tetragonal Rh2TaSn (space group #139)
functional: DFT-PBEsol
volume: 15.8 Å³ per atom

Ba3SeS2 (space group P-3m1)
functional: DFT-r2SCAN
volume: 34.3 Å³ per atom